InSnSiAs in R3m
functional: r2SCAN+rVV10
net moment: 0.00 μB per atom

In3TaSe4 in I-43m
functional: B3LYP
net moment: 0.00 μB per atom

RbBaTiTaO6 in Cmc21
functional: r2SCAN meta-GGA
net moment: 0.00 μB per atom

ordered K0.5Na0.5Au2 in F-43m
functional: r2SCAN meta-GGA
net moment: 0.00 μB per atom

BSCl in P63mc
functional: r2SCAN+rVV10
net moment: 0.00 μB per atom

Ga3AsP2 in P63mc
functional: r2SCAN meta-GGA
net moment: 0.00 μB per atom

NaMg6GaO8 in Fm-3m
functional: r2SCANh
net moment: 0.00 μB per atom

Zr3Se4 in Cmmm
functional: r2SCAN meta-GGA
net moment: 0.00 μB per atom